DFT results

With DFT-r2SCAN, we obtain for O26 Si4 Sr3 Ta6 (space group #189) a r2SCAN gap without the coupling of 3.73 eV.
With DFT-r2SCAN, we obtain for Ag1 Ba2 Ge1 Si2 (space group #69) an absorption of a small sphere in water (400 to 700 nm) of 12 μm²/μm³ and an absorption of a small sphere in water (700 to 1350 nm) of 5.2 μm²/μm³.
Calculations on Ag6 Au12 Pd1 (space group #148) with DFT-r2SCAN yield a field gradient Vzz (Pd) of 2.10 ×10²¹ V/m², a field gradient's asymmetry (Pd) of 0.00, a quadrupole coupling size (Pd) of 33.5 MHz, a highest NQR line (Pd) of 10.1 MHz, a field gradient Vzz (Ag) of 1.15 ×10²¹ V/m² and a field gradient's asymmetry (Ag) of 0.22.
Calculations on Co1 O8 P2 V1 (space group #11) with DFT-HSE06 yield a calculated least direct gap of 2.36 eV.
Calculations on B1 Ge2 Ni6 (space group #189) with DFT-r2SCAN yield a volume of 10.6 Å³ per atom.
Calculations on Mg2 Sr3 Zn1 (space group #123) with DFT-r2SCAN yield a states at the Fermi level per eV per atom of its element (Sr 4d) of 0.95 and a states at the Fermi level per eV per atom of its element (Zn 3d) of 0.005.
With DFT-r2SCAN, we obtain for Au1 Rh1 Se4 (space group #12) a formation energy of -0.25 eV per atom.
Calculations on MgHfRhIr (space group F-43m) with DFT-r2SCAN yield a colour CIELAB (L*) of 75, a colour CIELAB (a*) of 0.00, a colour CIELAB (b*) of 13 and a colour CIELAB (C*) of 13.
Calculations on LaTiOsO6 (space group P312) with r²SCAN shifted to the HSE06 gap yield a refractive index at long wavelengths of 2.22, an electronic permittivity of 4.93, a refractive index at 589 nm of 2.32, a birefringence at long wavelengths of 0.097, a birefringence at 589 nm of 0.099 and a Abbe number of 12.
With DFT-r2SCAN, we obtain for Cu1 Ga2 Sc8 (space group #12) a log moment slope with log volume of 2.40 and a hydrostatic bulk modulus of 66.8 GPa.
Calculations on Br6 In1 Ni1 Rb1 (space group #149) with DFT-HSE06 yield a calculated band gap of 3.82 eV.
Calculations on Fe1 Ge1 Y1 (space group #139) with DFT-r2SCAN yield a quadrupole coupling size (Ge) of 17.7 MHz and a highest NQR line (Ge) of 2.95 MHz.
Calculations on La3 Zn11 (space group #71) with DFT-r2SCAN yield an elastic constant (C11) of 135 GPa, an elastic constant (C12) of 54.0 GPa, an elastic constant (C13) of 34.1 GPa, an elastic constant (C22) of 107 GPa, an elastic constant (C23) of 55.9 GPa and an elastic constant (C33) of 111 GPa.
With r²SCAN+rVV10, we obtain for Br10 Fe1 Y6 (space group #2) an electron mass (at 16° from b) of 0.96 m_e, an electron mass (at 22° from the normal to the bc plane) of 2.3 m_e and an electron mass (at 2° from the normal to the ab plane) of 40 m_e.
Calculations on Mg1 Pd1 Zn1 (space group #74) with DFT-r2SCAN yield a formation energy of -0.54 eV per atom.
With DFT-r2SCAN, we obtain for Bi1 O2 Sr1 U1 (space group #107) a formation energy of -2.57 eV per atom.
With DFT-r2SCAN, we obtain for Ca1 O3 Si1 (space group #14) an energy above hull of 30 meV/atom, a cohesive energy of 6.30 eV/atom and a density of 3.15 g/cm³. When Ca1 O3 Si1 (wollastonite, P-1) is measured, the density is 2.909 g/cm³ (298 K, X-ray).
With r²SCAN+rVV10, we obtain for Tl3LaSm2S6 (space group C2/m) a hole mass (normal to the ab plane) of 0.24 m_e, a hole mass (along a) of 0.56 m_e and a hole mass (along b) of 0.56 m_e.
With r²SCAN+rVV10, we obtain for NbMoTe4 (space group Pm) an electrons per atom (filled shells, Nb 4d) of 4.3, a band centre from the Fermi level (filled shells, Nb 4d) of -2.26 eV, an electrons per atom (filled shells, Mo 4d) of 5.4, a band centre from the Fermi level (filled shells, Mo 4d) of -2.25 eV, an electrons per atom (filled shells, Te 5s) of 1.8 and a band centre from the Fermi level (filled shells, Te 5s) of -11.24 eV.
Calculations on ordered Cs<sub>1.5</sub>Na<sub>0.5</sub>NpTe<sub>3</sub> (space group #12) with DFT-HSE06 yield a calculated least direct gap of 1.66 eV.
Calculations on Al1 F6 In1 Mg1 (space group #149) with DFT-r2SCAN yield an energy above hull of 49 meV/atom, a cohesive energy of 4.81 eV/atom and a density of 3.42 g/cm³.
With DFT-r2SCAN, we obtain for Ga1 Pt4 Rh7 (space group #2) a resistivity times mean free path along worst axis of 10.0 ×10⁻¹⁶ Ω m².
With DFT-r2SCAN, we obtain for HfRu3Ga2 (space group P-3m1) a mean interband ε2 from 800 to 2500 nm of 22.
With DFT-r2SCAN, we obtain for Au1 La1 Pd2 (space group #166) a nearest neighbours (Pd–Au) of 2.74 Å and a nearest neighbours (La–Pd) of 2.88 Å.